Calculations on the H_i-Li_Ga associate in gallium(III) nitride (charge 0, spin 1/2, about Cs symmetry, nucleus: Ga with 4 N at 1.92 to 1.94 Å, 1.94 Å from the atom with the most spin, mean of 2 alike) with DD-PBE0 on HSE06 geometries (remark: the isotropic part lacks core polarization) yield a Fermi contact term for ⁶⁹Ga of -98.7 MHz and an axial hyperfine coupling constant b of ⁶⁹Ga (with A∥ = a + 2b) of 1.54 MHz.